{"compound": "adsorbate-free Ru(0001) against model SiOCH (methylated a-SiO₂, 2.8 Si-bound CH₃ and 1.4 OH per square nanometre)", "system": "initial uptake of (1-ethyl-1,4-cyclohexadiene)(ethylbenzene)ruthenium after the inhibitor acetylacetone (enol) (100 Pa; a layer with a one-molecule gap in each cell wherever it stays), precursor pressure at the surface 10 Pa", "method": "transition-state theory on optB88-vdW//r2SCAN+rVV10 (no better than guessing on published processes)", "remark": "r2SCAN+rVV10 missed its lab check on sticking probabilities; first steps on ideal surfaces, not a film's selectivity; one patch of a glass that a learned potential made; the limits are for a further step that takes 1 s or no time; the slab may have a lower form; this approach missed its lab check on selectivity; uptake on Ru(0001) is rough; uptake on SiOCH may be too low", "lower limit of log10 of the uptake rate on Ru(0001) over that on SiOCH (150 °C)": -6.8, "lower limit of log10 of the uptake rate on Ru(0001) over that on SiOCH (250 °C)": -5.1, "lower limit of log10 of the uptake rate on Ru(0001) over that on SiOCH (350 °C)": -3.9, "upper limit of log10 of the uptake rate on Ru(0001) over that on SiOCH (150 °C)": -4.9, "upper limit of log10 of the uptake rate on Ru(0001) over that on SiOCH (250 °C)": -0.9, "upper limit of log10 of the uptake rate on Ru(0001) over that on SiOCH (350 °C)": 0.9}